three-step thermal ALD of TiAl on aluminum-terminated γ-phase TiAl(110) with Ti(C6H6)2, Al(CH3)3 and H2 dosed in that order, doses: 10 Pa for 2 s then 100 Pa for 10 s then 100 Pa for 10 s, with 5 s purges by a mean-field microkinetic model on optB88-vdW//rev-vdW-DF2 (worse than guessing on published processes) (remark: this model missed its lab check; the model has no sink for the precursor's carbon, so any that stays limits growth; saturation is unsure, as dense layers rebuild the surface; no growth of TiAl, with solid C favoured; that may be false, as this functional puts deposition too far uphill; not yet steady) → net Al GPC at 400 °C 0.36 atoms/nm², net Ti GPC at 400 °C 0.00 atoms/nm²
thermal ALD of IrAl on Al/Ir-terminated IrAl(110) from Ir(Me-amd)(CO)2, then Al(CH3)3, then H2, doses: 10 Pa for 2 s then 100 Pa for 10 s then 100 Pa for 10 s, with 5 s purges, Me-amd: N,N'-dimethylacetamidinate by a mean-field microkinetic model on optB88-vdW//rev-vdW-DF2 (worse than guessing on published processes) (remark: this model missed its lab check; growth from the precursor alone may be false; the precursor already loosens a ligand as it lands; the model has no sink for the precursor's carbon, so any that stays limits growth; no growth of IrAl, with solid Al2O3 favoured; that may be false, as this functional puts deposition too far uphill; not yet steady) → net Al GPC at 100 °C 0.00 atoms/nm², net Ir GPC at 100 °C 0.11 atoms/nm²
thermal ALD of RhAl on Al/Rh-terminated RhAl(110) from Rh(Me-amd)(CO)2, then Al(N(CH3)2)3, then H2, doses: 10 Pa for 2 s then 100 Pa for 10 s then 100 Pa for 10 s, with 5 s purges, Me-amd: N,N'-dimethylacetamidinate by a mean-field microkinetic model on optB88-vdW//rev-vdW-DF2 (worse than guessing on published processes) (remark: this model missed its lab check; growth from the precursor alone may be false; the precursor already loosens a ligand as it lands; the model has no sink for the precursor's carbon, so any that stays limits growth; unlimited, CVD-like growth from an endless supply of gas, off the film's composition, with solid C favoured) → net Al GPC at 100 °C 0.20 atoms/nm², net Rh GPC at 100 °C 2.9 atoms/nm², net Al GPC at 200 °C 13 atoms/nm², net Rh GPC at 200 °C 180 atoms/nm², net Al GPC at 300 °C 1100 atoms/nm², net Rh GPC at 300 °C 8900 atoms/nm²
thermal ALD of CuAl2 on Al-terminated θ-CuAl2(001) from Cu(P(CH3)3)Cp, then AlCl3, then H2, doses: 10 Pa for 2 s then 100 Pa for 10 s then 100 Pa for 10 s, with 5 s purges by a mean-field microkinetic model on RPBE//rev-vdW-DF2 (worse than guessing on published processes) (remark: this model missed its lab check; the precursor already loosens a ligand as it lands; the model has no sink for the precursor's carbon, so any that stays limits growth; some by-products' volatility is assumed; saturation is unsure, as dense layers rebuild the surface; no growth of CuAl2, with solid C favoured; that may be false, as this functional puts deposition too far uphill; a gap in growth may be false, as a full layer can jam in the model) → net Al GPC at 300 °C 0.00 atoms/nm², net Cu GPC at 300 °C 0.00 atoms/nm²
thermal atomic layer deposition of RuAl from RuH2(PF3)4, followed by Al(CH3)2Cl and then H2, on the Al-terminated RuAl(100) surface, doses: 10 Pa for 2 s then 100 Pa for 10 s then 100 Pa for 10 s, with 5 s purges by a mean-field microkinetic model on rev-vdW-DF2 (worse than guessing on published processes) (remark: this model missed its lab check; growth from the precursor alone may be false; no growth of RuAl, with solid AlP favoured; that may be false, as this functional puts deposition too far uphill; not yet steady) → net Al GPC at 300 °C 0.022 atoms/nm², net Ru GPC at 300 °C 0.0091 atoms/nm², net Al GPC at 400 °C 0.039 atoms/nm², net Ru GPC at 400 °C 0.015 atoms/nm²
thermal ALD recipe for Al3Ti on aluminum-terminated Al3Ti(110) with the dosing order Ti(N(CH3)2)4–Al(CH3)3–H2, doses: 10 Pa for 2 s then 100 Pa for 10 s then 100 Pa for 10 s, with 5 s purges by a mean-field microkinetic model on r2SCAN+rVV10//rev-vdW-DF2 (worse than guessing on published processes) (remark: this model missed its lab check; the model has no sink for the precursor's carbon, so any that stays limits growth; saturation is unsure, as dense layers rebuild the surface; no growth of Al3Ti, with solid AlN favoured; that may be false, as this functional puts deposition too far uphill; the co-reactant alone keeps depositing its own metal; not yet steady) → net Al GPC at 300 °C 0.58 atoms/nm², net Ti GPC at 300 °C 0.00 atoms/nm²
thermal ALD of Al3Sc on Al/Sc-terminated Al3Sc(111) from ScCp2Cl, then AlH(CH3)2, doses: 10 Pa for 2 s then 100 Pa for 10 s, with 5 s purges by a mean-field microkinetic model on optB88-vdW//rev-vdW-DF2 (worse than guessing on published processes) (remark: this model missed its lab check; the model has no sink for the precursor's carbon, so any that stays limits growth; the cycles deposit an excess of the co-reactant's metal, with solid C favoured; the co-reactant alone keeps depositing its own metal) → net Al GPC at 200 °C 760 atoms/nm², net Sc GPC at 200 °C 0.00 atoms/nm², net Al GPC at 300 °C 38000 atoms/nm², net Sc GPC at 300 °C 0.00 atoms/nm², net Al GPC at 400 °C 120000 atoms/nm², net Sc GPC at 400 °C 0.00 atoms/nm²
thermal ALD of CoAl on Al/Co-terminated CoAl(110) from CoCp(CO)2, then AlH3(N(CH3)3), doses: 10 Pa for 2 s then 100 Pa for 10 s, with 5 s purges by a mean-field microkinetic model on r2SCAN+rVV10//rev-vdW-DF2 (worse than guessing on published processes) (remark: this model missed its lab check; the model has no sink for the precursor's carbon, so any that stays limits growth; the slab's lower magnetic state isn't used; the cycles deposit an excess of the co-reactant's metal, with solid C favoured; the co-reactant alone keeps depositing its own metal) → net Al GPC at 300 °C 17000 atoms/nm², net Co GPC at 300 °C 0.00 atoms/nm²
Ni(acac)2/Al(CH3)3/H2 thermal ALD process for NiAl on Al/Ni-terminated NiAl(110), doses: 10 Pa for 2 s then 100 Pa for 10 s then 100 Pa for 10 s, with 5 s purges, acac: acetylacetonate by a mean-field microkinetic model on r2SCAN+rVV10//rev-vdW-DF2 (worse than guessing on published processes) (remark: this model missed its lab check; the model has no sink for the precursor's carbon, so any that stays limits growth; saturation is unsure, as dense layers rebuild the surface; no growth of NiAl, with solid Al2O3 favoured; that may be false, as this functional puts deposition too far uphill; a gap in growth may be false, as a full layer can jam in the model) → net Al GPC at 200 °C 0.00 atoms/nm², net Ni GPC at 200 °C 0.00 atoms/nm²
Al3Ta deposition on Al-terminated Al3Ta(110) by thermal ALD with alternating exposures to Ta((CH3)3CN)(N(CH3)2)3 (first) and Al(C2H5)3, doses: 10 Pa for 2 s then 100 Pa for 10 s, with 5 s purges by a mean-field microkinetic model on optB88-vdW//rev-vdW-DF2 (worse than guessing on published processes) (remark: this model missed its lab check; growth from the precursor alone may be false; the model has no sink for the precursor's carbon, so any that stays limits growth; the cycles deposit an excess of the co-reactant's metal, off the film's composition, with solid Al4C3 favoured; the co-reactant alone keeps depositing its own metal) → net Al GPC at 400 °C 54000 atoms/nm², net Ta GPC at 400 °C 2.8 atoms/nm²